Simulation summary

MnFe2In3 (Cmmm) / PBEsol+DMFT / largest long-lived d-shell local moment in the paramagnetic state: 3.203 μ_B / maximum equal-time d-shell moment: 3.411 μ_B